Simulation summary

Sc6Pt13In4 (space group Im-3m) was studied in DFT (r2SCAN), where its reflectance trough wavelength equals 410 nm and its reflectance at the dip equals 48 %.
Cs$_2$HgI (space group Cmcm) was studied in r2SCAN+rVV10, where its reflectance trough wavelength equals 500 nm and its reflectance at the dip equals 5 %.
Y$_3$AsS$_2$ (space group Immm) was studied in DFT (r2SCAN), where its reflectance trough wavelength equals 550 nm and its reflectance at the dip equals 6 %.
Within DFT (r2SCAN), LaZrZn$_2$ (space group P4/mmm) is found to have a reflectance trough wavelength of 600 nm and a reflectance at the dip of 52 %.
Within DFT (r2SCAN), WSi (space group P2$_1$3) is found to have a reflectance trough wavelength of 580 nm and a reflectance at the dip of 35 %.
Within r2SCAN+rVV10, TbTe (space group Fm-3m) is found to have a reflectance trough wavelength of 460 nm and a reflectance at the dip of 9 %.
Within DFT (r2SCAN), Sr2Sn3 (space group Immm) is found to have a reflectance trough wavelength of 630 nm and a reflectance at the dip of 46 %.
Within r2SCAN+rVV10, Pt$_2$Te$_3$ (space group R$\bar{3}$m) is found to have a reflectance trough wavelength of 690 nm and a reflectance at the dip of 63 %.
Within DFT (r2SCAN), Sc$_5$Ru$_4$Au (space group P4/mmm) is found to have a reflectance trough wavelength of 610 nm and a reflectance at the dip of 41 %.
Within DFT (r2SCAN), Y3Ni2PtIn3 (space group P-62m) is found to have a reflectance trough wavelength of 630 nm and a reflectance at the dip of 47 %.
Within DFT (r2SCAN), CaPdAuBi (space group F$\bar{4}$3m) is found to have a reflectance trough wavelength of 450 nm and a reflectance at the dip of 41 %.
Y$_2$Ru$_5$InB$_2$ (space group P4/mbm) was studied in DFT (r2SCAN), where its reflectance trough wavelength equals 520 nm and its reflectance at the dip equals 37 %.
Ba3Ge2Bi3 (space group C2/m) was studied in r2SCAN+rVV10, where its reflectance trough wavelength equals 570 nm and its reflectance at the dip equals 41 %.
YHfTiIr2 (space group I-4m2) was studied in DFT (r2SCAN), where its reflectance trough wavelength equals 470 nm and its reflectance at the dip equals 40 %.
hexagonal Laves phase HoMg$_2$ was studied in DFT (r2SCAN), where its reflectance trough wavelength equals 560 nm and its reflectance at the dip equals 46 %.
Within DFT (r2SCAN), B20 PtGa is found to have a reflectance trough wavelength of 620 nm and a reflectance at the dip of 45 %.
Within r2SCAN+rVV10, Ta2NbS6 (space group C2/m) is found to have a reflectance trough wavelength of 400 nm and a reflectance at the dip of 17 %.
UPS (space group P4/nmm) was studied in DFT (r2SCAN), where its reflectance trough wavelength equals 480 nm and its reflectance at the dip equals 29 %.
Mg$_2$PdPt$_5$ (space group Pbam) was studied in DFT (r2SCAN), where its reflectance trough wavelength equals 620 nm and its reflectance at the dip equals 63 %.
Within DFT (r2SCAN), Sc$_6$InBi (space group P4/mmm) is found to have a reflectance trough wavelength of 480 nm and a reflectance at the dip of 39 %.
Ba2Sr3Al5Sn (space group P-6m2) was studied in DFT (r2SCAN), where its reflectance trough wavelength equals 460 nm and its reflectance at the dip equals 45 %.
Within DFT (r2SCAN), Cu$_3$Bi (space group Pm$\bar{3}$m) is found to have a reflectance trough wavelength of 720 nm and a reflectance at the dip of 55 %.
Sr$_2$AuIn$_3$ (space group Fmmm) was studied in DFT (r2SCAN), where its reflectance trough wavelength equals 420 nm and its reflectance at the dip equals 39 %.
Chevrel-phase Mo$_3$Se$_4$ was studied in DFT (r2SCAN), where its reflectance trough wavelength equals 480 nm and its reflectance at the dip equals 35 %.
Within DFT (r2SCAN), YScNiZn (space group F$\bar{4}$3m) is found to have a reflectance trough wavelength of 580 nm and a reflectance at the dip of 39 %.
Within DFT (r2SCAN), Ra$_2$LuIrO$_6$ (space group Fm$\bar{3}$m) is found to have a reflectance trough wavelength of 420 nm and a reflectance at the dip of 8 %.
Ba$_3$Zn$_9$In$_2$ (space group Immm) was studied in DFT (r2SCAN), where its reflectance trough wavelength equals 670 nm and its reflectance at the dip equals 61 %.
Within DFT (r2SCAN), La$_5$MgAl$_4$ (space group P4/mmm) is found to have a reflectance trough wavelength of 570 nm and a reflectance at the dip of 57 %.
Within DFT (r2SCAN), Y$_2$FeSi (space group Amm2) is found to have a reflectance trough wavelength of 670 nm and a reflectance at the dip of 46 %.
Ag$_{12}$In$_3$Sn (space group P4/mmm) was studied in DFT (r2SCAN), where its reflectance trough wavelength equals 440 nm and its reflectance at the dip equals 62 %.
Within DFT (r2SCAN), NbFe$_4$Ni (space group F$\bar{4}$3m) is found to have a reflectance trough wavelength of 410 nm and a reflectance at the dip of 48 %.
Within r2SCAN+rVV10, Y$_2$Sb (space group I4/mmm) is found to have a reflectance trough wavelength of 550 nm and a reflectance at the dip of 33 %.